First-principles data

transition-state theory on PBEsol with r2SCAN+rVV10's prefactor run on single Al adatom on monolayer MoS2 under 1.5% of biaxial tension (remark: the same calculation in r2SCAN+rVV10 missed its lab check on barriers) finished: jump rate per path along the easiest diffusion direction at 25 °C = 1.3e+08 s⁻¹, jump rate per path along the easiest diffusion direction at 100 °C = 1.1e+09 s⁻¹, jump rate per path along the easiest diffusion direction at 250 °C = 1.2e+10 s⁻¹, jump rate per path along the easiest diffusion direction at 400 °C = 4.3e+10 s⁻¹
PBEsol on HSE06 geometries run on diamond cubic silicon in Fd-3m, No. 227, C–Pt complex (C_Si–Pt_Si), charge -1, spin 1/2, about Cs symmetry, nucleus: Si with 4 Si at 2.35 to 2.37 Å, 5.96 Å from the atom with the most spin, mean of 2 alike (remark: the isotropic part lacks core polarization) finished: isotropic HFCC of ²⁹Si = -31.4 MHz, ²⁹Si dipolar hyperfine coupling T (A∥ = a_iso + 2T) = -1.37 MHz
GGA-PBEsol run on cubic tantalum monocarbide in Fm-3m, No. 225, random distribution of N on the C sublattice, 5.8 per 100 lattice sites, or 12% of the C sites finished: density of states at the Fermi level = 0.31 states/(eV atom)
harmonic transition-state theory on RPBE//rev-vdW-DF2 run on reaction Al(Me-amd)* → Al* + Me-amd* on Al-terminated RuAl(100), Me-amd: N,N'-dimethylacetamidinate finished: log₁₀ of the forward rate constant k_f (s⁻¹) at 200 °C = 13.0, log₁₀ of the forward rate constant k_f (s⁻¹) at 300 °C = 13.1, log₁₀ of the forward rate constant k_f (s⁻¹) at 400 °C = 13.1, log10 of the reverse reaction rate per site in s⁻¹ at unit coverages and 300 °C = 6.5
HSE06 on r2SCAN geometries run on amorphous InGaZnO4 quenched at 3 K/ps, O atom (of a hydroxyl; neighbours Zn at 1.96 Å (which has 4 O), Zn at 2.01 Å (5 O); H at 0.968 Å; 0.97 Å from the defect) at an O vacancy holding two H (charge +2; as one H on metal and a hydroxyl; the missing O was bonded to 1 In, 1 Ga and 1 Zn; nearest metals In at 2.0 Å, Ga at 2.0 Å, Zn at 2.5 Å, Zn at 2.9 Å and Ga at 2.9 Å) (remark: such values missed their lab check; a learned potential made the glass) finished: ¹⁷O quadrupolar coupling constant C_Q = -6.91 MHz, electric-field-gradient (EFG) asymmetry η = 0.20
harmonic transition-state theory on RPBE//rev-vdW-DF2 run on the reaction Al(CH3CH(CH2)CH3)(EtCp)* → Al(CH3CH(CH2)CH3)* + (EtCp)* on Al/Co-terminated CoAl(110) (remark: the program warned about an electronic state) finished: log₁₀ of the forward rate constant k_f (s⁻¹) at 200 °C = 11.6, log₁₀ of the forward rate constant k_f (s⁻¹) at 300 °C = 11.9, log₁₀ of the forward rate constant k_f (s⁻¹) at 400 °C = 12.1
r2SCAN+rVV10 run on a free-standing (001) film of 12 cation layers cut from polar orthorhombic (Pca21) Hf0.5Zr0.5O2, polar axis c, Hf and Zr in alternate planes, with 1 × (OH⁻ added on the positive face and H⁺ added on the negative face) per 26 Å² cell (remark: not checked against measurements) finished: cation interlayer relaxation Δd_7,8 vs. bulk (counted from the P+ surface) = -0.1 %, cation interlayer relaxation Δd_8,9 vs. bulk (counted from the P+ surface) = -0.1 %, cation interlayer relaxation Δd_9,10 vs. bulk (counted from the P+ surface) = -0.2 %, cation interlayer relaxation Δd_10,11 vs. bulk (counted from the P+ surface) = 0.4 %, cation interlayer relaxation Δd_11,12 vs. bulk (counted from the P+ surface) = -1.2 %
optB88-vdW//rev-vdW-DF2 run on formation of CH2* and an adsorbed nitrogen atom from CH2N* on nitrogen-terminated ε-TaN(10-11) (remark: the same calculation in rev-vdW-DF2 missed its lab check) finished: forward barrier E_a,fwd, referenced to the adsorbed reactant = 1.50 eV
r²SCAN run on fcc Cu(111) / Rh2Si-terminated MnP-type RhSi(101) junction, listed from the bottom up, matched at 20:4 surface cells, strained by up to 1.8%, each crystal's close-packed rows turned from the last one's by 10° (remark: an idealized interface) finished: vertical spacing between the top Cu plane and the bottom RhSi plane = 2.25 Å, closest Cu–Si contact across the lower Cu/upper RhSi interface = 2.35 Å, closest Cu–Rh contact across the lower Cu/upper RhSi interface = 2.43 Å
r2SCAN with HSE06 band edges + a polaron self-interaction correction run on alpha-AlF3 in R-3c, Y on Al's site (remark: less sure for a partly filled d or f shell; the host's gap may be too narrow) finished: ε(1+/0) − E_v = 1.92 eV, E_c − ε(1+/0) = 8.60 eV
transition-state theory on rev-vdW-DF2//r2SCAN+rVV10 run on clean Ru(0001) surface, reaction [C6H17N2Si]* + Ru(dmpd)2 → dmpd* + [C6H17N2Si]Ru(dmpd)* (Ru(dmpd)2 = bis(2,4-dimethylpentadienyl)ruthenium) at a full inhibitor layer of bis(dimethylamino)dimethylsilane (bound by SiMe2(NMe2)2 → SiC6H17N2* + ½ H2; 1.9 per nm²), 1.57 nm² cell, gas at 10 Pa (remark: not checked against measurements; from a constrained structure, not a true saddle; the final products' energy is unknown; with estimated vibrations) finished: log10 of the site-normalised net rate (s⁻¹) at 150 °C, parallel reactions not considered = -37.2, log10 of the site-normalised net rate (s⁻¹) at 250 °C, parallel reactions not considered = -30.6, log10 of the site-normalised net rate (s⁻¹) at 350 °C, parallel reactions not considered = -26.1
rev-vdW-DF2 run on dissociation of MoOI* into MoI* and O* on Si-terminated hexagonal MoSi2(10-11) (remark: this method puts whole depositions too far uphill) finished: ΔE_rxn (species adsorbed separately) = 0.12 eV
r2SCAN-D4/SMD//B3LYP-D4 with no outer waters run on reaction [Zn(H2O)6]²⁺ + N2H4 ⇌ [Zn(N2H4)(H2O)5]²⁺ + H2O in aqueous solution, ligand, in any protonation state: hydrazine (remark: the same calculation in ωB97M-V/SMD missed its lab check; the method's mean absolute error on like measurements is 8.8 log units) finished: log10 of the stability constant at 25 °C = 4.2
HSE06 on r2SCAN geometries run on amorphous-phase Ga2O3, Ga atom (bonded to 5 O; 3.22 Å from the defect) at an O vacancy (charge +2; the missing O was bonded to 3 Ga; nearest metals Ga at 2.6 Å, Ga at 2.8 Å, Ga at 2.8 Å, Ga at 3.0 Å and Ga at 3.2 Å) (remark: such values missed their lab check; a learned potential made the glass) finished: ⁷¹Ga C_Q = -8.0 MHz
PBEsol on rescaled r2SCAN geometries run on cubic gold in Fm-3m, No. 225, free-standing [110] nanowire (d = 0.55 nm), 4 atoms per repeat, 300 K, current along the wire (remark: not checked against measurements) finished: Sharvin conductance = 3.00 G₀, ballistic conductance per unit area = 0.986 ×10¹⁵ S/m², bulk-normalized ballistic conductance per area = 1.07, conductivity relative to bulk at the same constant relaxation time = 1.03
LAK on r2SCAN geometries run on amorphous oxide with a metal composition of In:Ga:Zn = 1:3:6, O atom (bonded to 2 In and 1 Zn; 3.05 Å from the defect) at an O vacancy (charge +2; the missing O was bonded to 2 In, 1 Ga and 1 Zn; nearest metals In at 2.0 Å, Zn at 2.2 Å, Ga at 2.3 Å, In at 2.7 Å and Zn at 3.3 Å) (remark: such values missed their lab check; a learned potential made the glass; includes a lasting rearrangement of the glass) finished: ¹⁷O quadrupolar coupling constant C_Q = 3.40 MHz
LAK on r2SCAN geometries run on amorphous oxide with a metal composition of In:Ga:Zn = 3:1:2, O atom (bonded to 1 In, 1 Ga and 2 Zn; 3.10 Å from the defect) at interstitial H (charge -1; as H on metal; nearest metals Zn at 1.7 Å, In at 2.0 Å, Ga at 2.9 Å, Zn at 2.9 Å and Zn at 3.2 Å) (remark: such values missed their lab check; a learned potential made the glass; usually not the lowest form at this charge) finished: ¹⁷O quadrupolar coupling constant C_Q = 3.09 MHz
PBEsol (partly with r2SCAN force constants) + T-matrix and Boltzmann transport run on β-silicon nitride in P63/m, No. 176, Zr atom occupying a Si lattice site (Zr_Si), neutral, averaged over directions (remark: the same calculation in r2SCAN missed its lab check; may not be converged in the phonon mesh; this method makes the pure crystal's conductivity far too high; a defect's relative effect may be much too large) finished: number density of defects degrading the 300 K lattice thermal conductivity by 10% = 2.6e+18 cm⁻³, number density of defects degrading the 300 K lattice thermal conductivity by 50% = 4.1e+19 cm⁻³
ωB97M-V/SMD//B3LYP-D4 run on the intermediate in the aqueous cleavage of the Si-O bond of SiH2(OSiH3)-OSiH3 (a cluster model of hydrogen silsesquioxane) by F⁻, 3 further explicit waters, etchant at 1 mol/L, associative path; at this point: adduct finished: Wiberg bond order between the central Si and the leaving O = 0.50, charge of the central Si in Knizia's intrinsic atomic orbital scheme = 1.37 e, IAO atomic charge on the departing O atom = -1.02 e, Si–F Wiberg index for the newly created bond = 0.41
harmonic transition-state theory on r2SCAN+rVV10//rev-vdW-DF2 run on reaction Co(EtCp)* → Co* + (EtCp)* on Co(0001) (remark: the same calculation in rev-vdW-DF2 missed its lab check on barriers; the saddle has no imaginary mode on a rigid slab) finished: log₁₀ of the forward rate constant k_f (s⁻¹) at 200 °C = 5.9, log₁₀ of the forward rate constant k_f (s⁻¹) at 300 °C = 7.0, log₁₀ of the forward rate constant k_f (s⁻¹) at 400 °C = 7.8, log10 of the reverse reaction rate per site in s⁻¹ at unit coverages and 300 °C = 8.5
ωB97M-V//ωB97X-D3(BJ) run on the gas-phase dissociation SeBr2 → SeBr + Br (remark: not checked against measurements) finished: bond strength (BDE, 0 K) = 1.89 eV
r2SCAN+rVV10 run on polar orthorhombic (Pca21) HfO2 with Mn on 6.25% of the cation sites and compensating vacancies on 3.12% of the O sites, stress-free, one quasi-random Hf30Mn2O62 cell (remark: not checked against measurements) finished: theoretical energy band gap (counting any defect levels) = 2.08 eV
PBE0-D3(BJ) run on gaseous POF3 finished: r(P–O) = 1.44 Å, r(P–F) = 1.53 Å
HISS run on Ga dangling bond back-bonded to three N atoms near the SiO2/GaN(1-100) interface, 0.6 Å into the GaN from interface 1 (remark: one site in one model; the same calculation in HSE06 failed its lab check on Si and SiC) finished: Fermi level position above the GaN VBM where the stable charge state changes between +1 and 0 = 3.28 eV
r²SCAN run on tetragonal dimolybdenum nitride in I41/amd, No. 141, free-standing [100] nanowire (d = 0.8 nm), 18 atoms per repeat, as Mo12N6 (remark: not checked against measurements; partly reconstructed from the ideal cut) finished: per-atom excess energy E_exc vs. bulk (0 K) = 0.829 eV per atom, surface excess energy based on nominal area at 0 K = 2.23 J/m²
r2SCAN+rVV10 run on amorphous SiO2 with a surface OH density of 4.1 nm⁻², etch step (*O)3SiF + CF2(g) → (*O)2SiF-CF2-*O (CF2 inserting into the Si-O back bond), at a site with one Si that starts bonded to F at 1.56, O at 1.61, O at 1.62 and O at 1.63 Å, whose 1.61 Å bond breaks, 1.45 nm² cell (remark: not checked against measurements; one patch of a glass that a learned potential made; one site of one small amorphous model; the surface is metastable, as it has a lower form) finished: pre-reaction adsorption energy (negative = favorable) = -0.48 eV, ΔE (separated reactants → product) = -0.71 eV, energy of reaction from isolated reactants to product at the most favorable site sampled = -1.88 eV
transition-state theory on optB88-vdW//r2SCAN+rVV10 run on clean Rh(111) surface, reaction aniline → C6H6N* + H* (by C-H scission), 0.99 nm² cell, gas at 10 Pa (remark: r2SCAN+rVV10 missed its lab check on sticking probabilities; its electronic state is in doubt; r2SCAN+rVV10's magnetism here may be an artefact; with estimated vibrations) finished: log10[k(250 °C)/s⁻¹] for the adsorbed precursor state reacting = 2.6
HSE06 on r2SCAN+rVV10 geometries run on rutile-structured TiO2 with Ti-site co-substitution of 1 Be and 1 W per 8-f.u. supercell, lowest arrangement found, stress-free, space group P1 (remark: not checked against measurements; the rutile cell is partly reconstructed) finished: theoretical energy band gap = 3.78 eV
ωB97M-V/SMD//B3LYP-D4 with 12 explicit outer waters and a learned potential's vibrations run on aqueous conversion of [Cu(C6H4N3)(H2O)4]⁺ (square pyramidal, doublet, ligand bound by 1 ring N) to [Cu(C6H4N3)(H2O)5]⁺ (octahedral, doublet, ligand bound by 1 ring N), balanced by liquid water; ligand, in any protonation state: benzotriazole (remark: not checked against measurements; unsure by about 10 kJ/mol) finished: ΔG°(25 °C) = 5.0 kJ/mol
optB86b-vdW on r2SCAN geometries run on hexagonal vanadium mononitride in P-6m2, No. 187, Co atom occupying a N lattice site (Co_N), rich limits set by the pure elements or spontaneous vacancies, ignoring other compounds (remark: not checked against measurements) finished: Co impurity formation energy in the V-rich limit, referenced to bulk Co = 4.71 eV, Co impurity formation energy in the N-rich limit, referenced to bulk Co = 7.45 eV
LAK run on tetragonal Al8Cu4Ca in I4/mmm, No. 139, r2SCAN structure finished: specific Sharvin conductance, (001) plane = 0.380 ×10¹⁵ S/m², specific Sharvin conductance, (100) plane = 0.367 ×10¹⁵ S/m², specific Sharvin conductance, (110) plane = 0.400 ×10¹⁵ S/m², specific Sharvin conductance, (101) plane = 0.390 ×10¹⁵ S/m², specific Sharvin conductance, (111) plane = 0.403 ×10¹⁵ S/m²
DD-PBE0 on HSE06 geometries run on baddeleyite-type hafnia, Ti–H complex (Ti_Hf–H_i), charge 0, spin 1/2, about C1 symmetry, nucleus: Ti with 7 O at 2.08 to 2.20 Å and 1 H at 2.20 Å, part of the defect and with the most spin (remark: transition-metal guests' couplings missed their lab check; the orbital term is left out, and may be large) finished: dipolar hyperfine constant T for ⁴⁷Ti (A∥ = a_iso + 2T) = 17.6 MHz